{"compound": "Al2AsP2Sc", "space_group": "P-6m2", "method": "LDA", "remark": "doubtful: it includes the strain energy of another functional's geometry", "formation energy [eV per atom]": -0.40}
{"compound": "Ni2O6PtTe", "space_group": "R3", "method": "GGA-PBE", "bulk elastic modulus [GPa]": 145}
{"compound": "Ba3Hf2O9Sn", "space_group": "P4/mmm", "method": "GGA-PBEsol", "me* [m_e]": 0.44}
{"compound": "Ta7W", "space_group": "Im-3m", "method": "EAM (force field)", "remark": "without LO-TO splitting", "highest phonon wavenumber at q = 0 (without LO–TO splitting) [cm⁻¹]": 176}